DFT results

formula & symmetry & case & method & remark & calculated band gap [eV] & measured \\
\hline
CuBa2O2Cl & R3m & - & DD-r2SCANH with spin-orbit coupling & - & 5.07 & - \\
Pd2SI2 & I41/amd & - & HSE06 & - & 1.54 & - \\
CrMn3RbO8 & P2/m & - & HSE06 & - & 3.06 & - \\
Zn3LiRbS4 & I-4m2 & - & HSEsol & - & 1.13 & - \\
Cd3SbI3 & Pm & - & HSE06 & - & 1.53 & - \\
TaCsI6 & C2/c & - & r2SCAN+rVV10 & - & 1.17 & - \\
AlN & Fm-3m & - & GW (G0W0@r2SCAN) & - & 6.89 & AlN (hexagonal): band gap 6.2 eV (300 K, direct) \\
Li2Mg(CO3)2 & C2/m & - & HSE06 & - & 6.70 & - \\
CsTeSe3 & P21/c & - & r2SCAN+rVV10 & - & 0.90 & - \\
Sr2TiMoO6 & I4/m & - & r2SCANh & - & 0.00 & - \\
CrMnNaF6 & P321 & - & r2SCAN+U & - & 3.48 & - \\
CsErO3H2 & Cmc21 & - & HSE06 & 4f levels left out & 5.18 & - \\
Ga4Ti & Im-3m & NSP calculation & r2SCAN & - & 0.00 & - \\
BeNa2B2O5 & C2/c & - & PBE & - & 4.70 & - \\
Si2O13S3 & R-3c & start: r²SCAN & GW (G0W0@r2SCAN) & - & 10.16 & - \\
Bi3Mg2Li5 & Imm2 & - & HSE06 & - & 1.04 & - \\